Simulation summary

Li2ZnTi3O8 (P213), -0.8% biaxial strain in the (001) plane / r2SCAN / volume: 10.3 Å³/atom
TiMnIrRu (P4$_2$/mmc) / PET-OMat-S (machine-learned potential) (remark: without LO-TO splitting) / highest-frequency Γ mode without LO–TO splitting: 327 cm^-1
Mg$_2$CdHgTe$_4$ (I-4), +3% biaxial strain parallel to (001) / TASK / hole conductivity effective mass (directional harmonic mean): 0.418 m₀
GeSi$_7$C$_2$ (Cm) / LAK (remark: doubtful: it includes the strain energy of another functional's geometry) / ΔE$_f$: 0.27 eV/atom
TiCo$_2$Al$_2$ (R3m) / PET-OMat-S (machine-learned potential) / elastic stiffness constant C$_{11}$: 188.2 GPa / elastic stiffness constant C$_{12}$: 68.34 GPa / elastic stiffness constant C$_{13}$: 92.01 GPa / elastic stiffness constant C$_{33}$: 250.0 GPa / elastic stiffness constant C$_{44}$: 31.10 GPa
Al$_5$Sc$_3$ (Cmmm) / r2SCAN / volume: 18.4 Å³/atom
CoCu (Pm-3m) / MS-B86bl / net spin moment: 0.86 μ_B/atom
ZrW$_2$AlC$_2$ (P6$_3$/mmc) / LAK (remark: doubtful: it includes the strain energy of another functional's geometry) / ΔE$_f$: -0.32 eV/atom
InAlAsSb (P2$_1$/m) / mBEEF (remark: doubtful: it includes the strain energy of another functional's geometry) / ΔE$_f$: -0.08 eV/atom
Hg$_2$Cd$_3$Se$_4$Te (Imm2) / mBEEF (remark: doubtful: it includes the strain energy of another functional's geometry) / ΔE$_f$: -0.48 eV/atom
Sr$_2$Ag$_2$PtO$_2$Se$_2$ (I4/mmm) / r2SCAN / electronic density of states near the Fermi level (within about 0.2 eV): 0.333 states/eV per atom
CuGaTi$_2$O$_6$ (R3), -2.4% biaxial strain parallel to (10-10) / MACE-MPA-0 (machine-learned potential) / strain energy per atom: 9.981 meV atom⁻¹ / half-trace of the in-plane stress tensor (compression negative): -6.358 GPa